Simulation summary

We ran DFT-PBEsol on a two-dimensional (2D) nanosheet of GeSb₂SeTe₃ (+1% in-plane biaxial strain) and found that its calculated energy band gap is 0.59 eV.

In experiments on unstrained BaTiO3 (Pm-3m), the band gap is 3.41 eV (thermal gap from high-temperature equilibrium conductivity (above 600 C), conductivity minimum vs PO2). When BaTiO3 (Pm-3m) (on the lattice of SrTiO3) is calculated with DFT (LDA), the calculated energy band gap is 1.81 eV.